First-principles data

the perovskite modification of NdInO₃ (Pnma, stress-free, axes a_pc ≤ b_pc ≤ c_pc) was studied in LDA (remark: the same calculation in r2SCAN+rVV10 missed its lab check), where its frequency of the a-polarised soft phonon equals 111 cm^-1, its frequency of the soft mode polarized along b equals 149 cm^-1, its polar soft-mode frequency ω_SM along c equals 149 cm^-1, its proportion of the ionic dielectric response along a arising from the soft phonon equals 0.22, its ratio of the soft-mode dielectric strength to the ionic permittivity along b equals 0.18 and its relative weight of the soft mode in the phonon part of the permittivity (E ∥ c) equals 0.18.